First-principles data

With DFT-r2SCAN, we obtain for a Ga atom (bonded to 4 O; 3.81 Å from the defect) at an O vacancy holding one H (charge -1; as H on metal; the missing O was bonded to 1 Ga and 2 Zn; nearest metals Ga at 1.8 Å, Zn at 2.0 Å, Zn at 2.7 Å, Ga at 3.0 Å and Ga at 3.3 Å) in amorphous InGaZnO4 (cooled at 3 K/ps) (remark: such values missed their lab check; a learned potential made the glass; metals trap two of the electrons, and in HSE06 such forms are almost never as stable as charge +1; includes a lasting rearrangement of the glass) a quadrupole coupling C_Q of ⁷¹Ga of 19.4 MHz and a field-gradient asymmetry η of 0.48.